Computed values

r²SCAN gives Pd₂FeV (P4/mmm) an imaginary part of the dielectric constant due to interband transitions at 0.5 eV of 39, an imaginary part of the dielectric constant due to interband transitions at 0.75 eV of 47, an imaginary part of the dielectric constant due to interband transitions at 1 eV of 41, an imaginary part of the dielectric constant due to interband transitions at 1.25 eV of 39, an imaginary part of the dielectric constant due to interband transitions at 1.5 eV of 44 and an imaginary part of the dielectric constant due to interband transitions at 2 eV of 38.
r²SCAN predicts that GaRh₄Mn₂Ge (R3̄m) has an absorption cross section per unit volume of a small sphere in water from 400 to 700 nm of 14 μm²/μm³ and an absorption cross section per unit volume of a small sphere in water from 700 to 1350 nm of 5.2 μm²/μm³.
HSE06 gives CH₈BN (Pnma) a calculated smallest direct gap of 7.76 eV and a calculated band-gap energy (incl. SOC) of 7.72 eV.
r²SCAN predicts that Rh₄ZrSr₂Sb₃ (P4̄m2) has an average volume per atom of 21.9 A^3/atom.